Calculated properties

Compound & Case & Theory & Remark & avg. ICOHP (Ru–Ru back bonds, intact), before modification, surface Ru binding 1 added Br [eV] & Final-state average ICOHP of the unbroken back bonds to Ru of surface Ru atoms having 1 added Br neighbours [eV] \\
\hline
initially bare Ru(0001), after adsorbing 5.3 Br per nm² & 0.76 nm² cell & r2SCAN+rVV10 & from a provisional projection & -1.57 & -1.52 \\